DFT results

amorphous oxide of Ga and Zn in the atomic ratio 1:1, O atom (bonded to 1 Ga and 3 Zn at 1.90 to 2.08 Å), quenched sample no. 4, free of defects by r2SCAN with semicore states (remark: such values missed their lab check; a learned potential made the glass) → ¹⁷O C_Q 1.70 MHz
amorphous In-Ga-Zn oxide (In:Ga:Zn = 5:1:6), O atom (neighbours Zn at 1.96 Å (which has 5 O), Zn at 1.98 Å (3 O), Zn at 1.99 Å (5 O), Zn at 2.30 Å (5 O), Zn at 2.44 Å (5 O); 3.79 Å from the defect) at an O vacancy holding one H (charge -1; as H on metal; the missing O was bonded to 2 In and 2 Zn; nearest metals Zn at 2.0 Å, In at 2.0 Å, Zn at 2.2 Å, In at 2.4 Å and Zn at 3.1 Å) by r2SCAN (remark: such values missed their lab check; a learned potential made the glass; it may ionize in a larger cell; metals trap two of the electrons, and in HSE06 such forms are almost never as stable as charge +1) → ¹⁷O C_Q -1.77 MHz, electric-field-gradient (EFG) asymmetry η 0.63
amorphous oxide of In and Ga in the atomic ratio 3:1, O atom (bonded to 4 In; 3.12 Å from the defect) at interstitial H (charge +1; as a hydroxyl; nearest metals Ga at 2.5 Å, In at 2.5 Å, In at 2.6 Å, In at 2.6 Å and In at 3.1 Å) by HSE06 on r2SCAN geometries (remark: such values missed their lab check; a learned potential made the glass) → ¹⁷O C_Q -3.10 MHz
non-crystalline In–Ga–Zn oxide with [In]:[Ga]:[Zn] = 2:1:3, O atom (bonded to 2 In and 2 Zn at 1.99 to 2.22 Å), quenched sample no. 3, free of defects by r2SCAN with semicore states (remark: such values missed their lab check; a learned potential made the glass) → ¹⁷O C_Q -3.63 MHz
amorphous oxide of In and Ga in the atomic ratio 1:2, O atom (bonded to 3 In; 3.08 Å from the defect) at an O vacancy holding one H (charge +1; as H on metal; the missing O was bonded to 1 In and 2 Ga; nearest metals Ga at 1.7 Å, In at 2.2 Å, Ga at 2.4 Å, In at 3.2 Å and Ga at 3.6 Å) by HSE06 on r2SCAN geometries (remark: such values missed their lab check; a learned potential made the glass) → ¹⁷O C_Q 4.23 MHz
amorphous In-Ga-Zn oxide (In:Ga:Zn = 10:1:1), O atom (bonded to 2 In, 1 Ga and 1 Zn; 3.21 Å from the defect) at an O vacancy (charge +2; the missing O was bonded to 2 In and 1 Zn; nearest metals Zn at 1.7 Å, In at 2.5 Å, In at 2.6 Å, In at 3.4 Å and In at 3.5 Å) by r2SCAN (remark: such values missed their lab check; a learned potential made the glass) → ¹⁷O C_Q -3.33 MHz, electric-field-gradient (EFG) asymmetry η 0.39
amorphous oxide of In and Ga in the atomic ratio 2:1, O atom (bonded to 2 In and 2 Ga at 2.03 to 2.29 Å), quenched sample no. 4, free of defects by LAK on r2SCAN geometries (remark: such values missed their lab check; a learned potential made the glass) → ¹⁷O C_Q 2.56 MHz
amorphous oxide of In and Zn in the atomic ratio 1:1, O atom (bonded to 1 In and 3 Zn; 3.14 Å from the defect) at an O vacancy with one H 3.6 Å away (charge -1; as H on metal; the missing O was bonded to 1 In and 3 Zn; the metals nearest to the vacant site are In at 2.0 Å, Zn at 2.1 Å, In at 2.4 Å, In at 2.6 Å and Zn at 3.1 Å) by r2SCAN (remark: such values missed their lab check; a learned potential made the glass; it may ionize in a larger cell; metals trap two of the electrons, and in HSE06 such forms are almost never as stable as charge +1) → ¹⁷O C_Q -2.96 MHz, electric-field-gradient (EFG) asymmetry η 0.50
amorphous Ga-Zn oxide (Ga:Zn = 5:1), O atom (bonded to 2 Ga and 1 Zn at 1.83 to 1.92 Å), defect-free, quenched sample 8 by LAK on r2SCAN geometries (remark: such values missed their lab check; a learned potential made the glass) → ¹⁷O C_Q 5.09 MHz
amorphous oxide of In and Zn in the atomic ratio 2:1, O atom (bonded to 3 In; 3.81 Å from the defect) at an O vacancy (charge +2; the missing O was bonded to 2 In and 1 Zn; nearest metals In at 2.1 Å, Zn at 2.4 Å, In at 3.0 Å, Zn at 3.0 Å and In at 3.2 Å) by LAK on r2SCAN geometries (remark: such values missed their lab check; a learned potential made the glass; includes a lasting rearrangement of the glass) → ¹⁷O C_Q 2.60 MHz
non-crystalline In–Ga–Zn oxide with [In]:[Ga]:[Zn] = 2:3:1, O atom (bonded to 1 In and 2 Ga; 3.80 Å from the defect) at an O vacancy (charge +2; the missing O was bonded to 1 In, 1 Ga and 1 Zn; nearest metals Zn at 1.7 Å, Ga at 1.9 Å, In at 2.3 Å, Ga at 3.5 Å and Ga at 3.8 Å) by HSE06 on r2SCAN geometries (remark: such values missed their lab check; a learned potential made the glass; the sign means little, as η is near 1) → ¹⁷O C_Q -5.66 MHz
amorphous InGaZnO₄ quenched at 3 K/ps, O atom (bonded to 1 In, 1 Ga and 2 Zn; 3.57 Å from the defect) at interstitial H (charge +1; as a hydroxyl; nearest metals Ga at 2.4 Å, Zn at 2.5 Å, In at 2.9 Å, Zn at 3.0 Å and Ga at 3.3 Å) by LAK on r2SCAN geometries (remark: such values missed their lab check; a learned potential made the glass) → ¹⁷O C_Q 3.25 MHz
amorphous Ga-Zn oxide (Ga:Zn = 1:2), O atom (bonded to 2 Ga and 1 Zn; 2.84 Å from the defect) at an O vacancy holding one H (charge +1; as H on metal; the missing O was bonded to 2 Ga and 1 Zn; nearest metals Ga at 2.1 Å, Zn at 2.3 Å, Ga at 2.4 Å, Ga at 3.0 Å and Zn at 3.2 Å) by HSE06 on r2SCAN geometries (remark: such values missed their lab check; a learned potential made the glass; includes a lasting rearrangement of the glass) → ¹⁷O C_Q 4.29 MHz
amorphous In-Ga oxide (In:Ga = 1:1), O atom (bonded to 2 In and 1 Ga; 2.80 Å from the defect) at an O vacancy with one H 4.3 Å away (charge -1; as H on metal; the missing O was bonded to 1 In and 2 Ga; the metals nearest to the vacant site are Ga at 1.6 Å, Ga at 1.7 Å, In at 1.8 Å, Ga at 2.7 Å and Ga at 4.2 Å) by r2SCAN (remark: such values missed their lab check; a learned potential made the glass; metals trap two of the electrons, and in HSE06 such forms are almost never as stable as charge +1) → ¹⁷O C_Q 3.52 MHz, electric-field-gradient (EFG) asymmetry η 0.77
amorphous In-Ga-Zn oxide (In:Ga:Zn = 4:1:1), O atom (bonded to 3 In and 1 Ga at 1.86 to 2.44 Å), defect-free, quenched sample 7 by r2SCAN with semicore states (remark: such values missed their lab check; a learned potential made the glass) → ¹⁷O C_Q -2.59 MHz
non-crystalline In–Ga–Zn oxide with [In]:[Ga]:[Zn] = 1:3:6, O atom (bonded to 1 Ga and 3 Zn; 3.70 Å from the defect) at an O vacancy (charge 0; the missing O was bonded to 1 Ga and 3 Zn; nearest metals Zn at 1.5 Å, Ga at 2.2 Å, Zn at 2.4 Å, Zn at 2.6 Å and Ga at 3.1 Å) by HSE06 on r2SCAN geometries (remark: such values missed their lab check; a learned potential made the glass; it may ionize in a larger cell) → ¹⁷O C_Q 3.10 MHz